Simulation summary

DFT-HSE06 gives the N-N pair (N_O–N_O) in rutile germania (P4₂/mnm) (charge -1, spin 1/2, about C1 symmetry, nucleus: O with 3 Ge at 1.87 to 1.93 Å, 2.68 Å from the atom with the most spin) a net p spin on the atom (in its PAW sphere) of 0.014 electrons.

DFT-HSE06 predicts that Lu on Hf's site next to Ti on Hf's site in monoclinic HfO2 (P21/c) (charge +2, spin 3/2, about C1 symmetry, nucleus: O with 3 Hf at 2.03 to 2.19 Å, 4.03 Å from the atom with the most spin) has a net p spin on the atom (in its PAW sphere) of 0.077 electrons.

DFT-HSE06 gives Sc at the Al position in corundum (aluminum oxide) (charge -1, spin 1/2, about C1 symmetry, nucleus: O with 4 Al at 1.85 to 1.97 Å, 3.32 Å from the atom with the most spin, mean of 2 alike) a net p spin on the atom (in its PAW sphere) of 0.004 electrons.

DFT-HSE06 predicts that the N-Si pair (N_O–Si_La) in hexagonal lanthana (P3̄m1) (charge +3, spin 1/2, on the O site with 4 La at a mean 2.39 Å, about C1 symmetry, nucleus: O with 5 La at 2.41 to 2.99 Å, 3.13 Å from the atom with the most spin) has a net p spin on the atom (in its PAW sphere) of 0.021 electrons.

DFT-HSE06 predicts that the N-N pair (N_O–N_O) in ordered Hf₀.₅Zr₀.₅O₂ (Pc) (polar orthorhombic phase, Hf and Zr in alternate (001) planes, charge +1, spin 1/2, on the O site with 1 Hf and 2 Zr at a mean 2.11 Å and the O site with 1 Hf and 2 Zr at a mean 2.11 Å, about C1 symmetry, nucleus: N with 1 N at 1.36 Å, 2 Zr at 2.19 to 2.20 Å and 2 Hf at 2.34 to 2.90 Å, part of the defect, 1.36 Å from the atom with the most spin) has a net p spin on the atom (in its PAW sphere) of 0.182 electrons.

DFT-HSE06 gives Fe at the Y position in cubic yttria (charge -1, spin 2, on the Y site with 6 O at a mean 2.28 Å, about Ci symmetry, nucleus: O with 1 Fe at 2.23 Å and 3 Y at 2.24 to 2.30 Å, 2.23 Å from the atom with the most spin, mean of 2 alike) a net p spin on the atom (in its PAW sphere) of 0.028 electrons.

DFT-HSE06 predicts that the S-vacancy pair (S_N–V_B) in cubic boron nitride (charge -1, spin 1/2, about C3v symmetry, nucleus: N with 3 B at 1.49 to 1.51 Å, 2.35 Å from the atom with the most spin, mean of 3 alike) has a net p spin on the atom (in its PAW sphere) of 0.113 electrons.

DFT-HSE06 gives Be on Ga's site next to Mn on Ga's site in wurtzite GaN (P63mc) (charge +1, spin 1, about Cs symmetry, nucleus: N with 1 Mn at 1.83 Å and 3 Ga at 2.02 to 2.04 Å, 1.83 Å from the atom with the most spin, mean of 2 alike) a net p spin on the atom (in its PAW sphere) of -0.059 electrons.

DFT-HSE06 predicts that Mg on Al's site next to Zr on Al's site in wurtzite AlN (P63mc) (charge +1, spin 1/2, about Cs symmetry, nucleus: N with 3 Al at 1.91 Å and 1 Mg at 2.18 Å, with the most spin) has a net p spin on the atom (in its PAW sphere) of 0.431 electrons.

DFT-HSE06 predicts that the Sn-O pair (Sn_Ga–Oᵢ) in monoclinic gallium(III) oxide (charge 0, spin 1/2, on the Ga site with 6 O at a mean 2.00 Å, about C1 symmetry, nucleus: O with 2 Ga at 1.86 to 1.91 Å, 1 Sn at 2.05 Å and 1 O at 2.11 Å, 2.11 Å from the atom with the most spin) (remark: this charge is never the stable one) has a net p spin on the atom (in its PAW sphere) of 0.190 electrons.

DFT-HSE06 gives Co on In's site in bixbyite In2O3 (Ia-3) (charge -1, spin 3/2, on the In site with 6 O at a mean 2.19 Å, about C2 symmetry, nucleus: O with 3 In at 2.11 to 2.16 Å and 1 Co at 2.24 Å, 2.24 Å from the atom with the most spin, mean of 2 alike) a net p spin on the atom (in its PAW sphere) of 0.025 electrons.

DFT-HSE06 gives Al on Mg's site next to a vacancy of Mg in MgO (Fm-3m) (charge +1, spin 1, about C2v symmetry, nucleus: O with 6 Mg at 2.08 to 2.16 Å, 2.93 Å from the atom with the most spin, mean of 4 alike) a net p spin on the atom (in its PAW sphere) of 0.026 electrons.

DFT-HSE06 gives C on O's site next to Si on Zr's site in monoclinic ZrO2 (P21/c) (charge -1, spin 1/2, on the O site with 4 Zr at a mean 2.21 Å, about C1 symmetry, nucleus: O with 3 Zr at 2.04 to 2.17 Å, 3.12 Å from the atom with the most spin) (remark: this charge is never the stable one) a net p spin on the atom (in its PAW sphere) of 0.014 electrons.

DFT-HSE06 gives the B-F pair (B_Si–F_O) in sinoite (disilicon dinitride oxide) (charge -1, spin 1/2, about C1 symmetry, nucleus: O with 2 Si at 1.61 to 1.63 Å, 4.08 Å from the atom with the most spin) (remark: this charge is never the stable one) a net p spin on the atom (in its PAW sphere) of 0.002 electrons.

DFT-HSE06 gives Rh at the Ti position in rutile titania (charge +2, spin 3/2, about C2 symmetry, nucleus: O with 1 Rh at 1.82 Å and 2 Ti at 2.19 to 2.20 Å, 1.82 Å from the atom with the most spin, mean of 2 alike) (remark: the ground state is unsure) a net p spin on the atom (in its PAW sphere) of 0.527 electrons.

DFT-HSE06 gives W at the In position in IGZO (InGaZnO₄) (P2/m) (Ga and Zn ordered in rows, charge +2, spin 1/2, on the In site with 6 O at a mean 2.19 Å, about Ci symmetry, nucleus: O with 1 Ga at 1.97 Å and 3 In at 2.17 to 2.27 Å, 3.95 Å from the atom with the most spin, mean of 2 alike) (remark: sensitive to the k-mesh) a net p spin on the atom (in its PAW sphere) of 0.004 electrons.

DFT-HSE06 gives Pd at the Si position in β-silicon nitride (charge -3, spin 1/2, about C1 symmetry, nucleus: N with 2 Si at 1.63 to 1.65 Å and 1 Pd at 2.01 Å, 2.01 Å from the atom with the most spin) a net p spin on the atom (in its PAW sphere) of 0.019 electrons.

DFT-HSE06 predicts that the Sn-Sn pair (Sn_Si–Sn_Si) in alpha-quartz silicon dioxide (charge -1, spin 1/2, about C1 symmetry, nucleus: O with 1 Si at 1.59 Å and 1 Sn at 1.95 Å, 3.35 Å from the atom with the most spin) (remark: a lower, rearranged state exists) has a net p spin on the atom (in its PAW sphere) of 0.019 electrons.

DFT-HSE06 predicts that F on O's site next to N on O's site in HfSiO4 (I41/amd) (charge -1, spin 1/2, about Cs symmetry, nucleus: O with 1 Si at 1.66 Å and 2 Hf at 2.14 Å, 2.7 Å from the atom with the most spin) (remark: this charge is never the stable one) has a net p spin on the atom (in its PAW sphere) of 0.049 electrons.